Simulation summary

WCd2MgO6 [R3, #146] by r2SCANh => volume 12.1 Å³/atom
MnSrAsF [P4/nmm, #129] by r2SCAN+rVV10 => volume 19.1 Å³/atom
Zr2GeO6 [P-1, #2] by PBE => volume 11.5 Å³/atom
PTe3 [R-3m, #166] by r2SCAN+rVV10 => volume 30.0 Å³/atom
Co2TeSe3 [Pc, #7] by r2SCAN => volume 18.6 Å³/atom
CaNaC2N [Pm, #6] by r2SCAN => volume 13.5 Å³/atom
GdCsCl4 [P-1, #2] by r2SCAN => volume 31.4 Å³/atom
CoMnCrO4 [C2/c] by r2SCAN+U => volume 10.6 Å³/atom
LaCo5H4 [Cmmm] by r2SCAN => volume 9.9 Å³/atom
V2PbO6 [C2/c, #15] by r2SCAN+rVV10 => volume 12.2 Å³/atom
AlOF [P21/c, #14], NSP calculation by HSE06+D3 => volume 9.4 Å³/atom
H2P2OF4 [P-1, #2] by r2SCAN+rVV10 => volume 13.2 Å³/atom
PtCaH6 [F-43m, #216] by r2SCAN => volume 11.2 Å³/atom
Bi4PbTi3Rb [P6/mmm, #191] by r2SCAN => volume 31.0 Å³/atom
PbBi2O6 [P-31m] by r2SCAN => volume 16.0 Å³/atom
TiCrBe4 [P-3m1] by r2SCAN => volume 10.3 Å³/atom